Calculated properties

Compound  System  Functional  Remark  Transition level above valence band of 4H-SiC (+1/-1) [eV]  Transition level below conduction band of 4H-SiC (+1/-1) [eV]  Transition level above valence band of amorphous SiO2 (+1/-1) [eV]  Transition level below conduction band of amorphous SiO2 (+1/-1) [eV]
vacant Si site near the interface of SiO2 on 4H-SiC(11-20)  site bonded to 3 C + 1 O, 4H-SiC region, 0.7 Å from interface 1  HSE06  one site in one model; the defect moves or rebonds away from this site; includes a wider rearrangement of the stack; its rebonding leaves an atom further out short of a bond; this method missed its lab check  2.95  0.19  5.35  2.12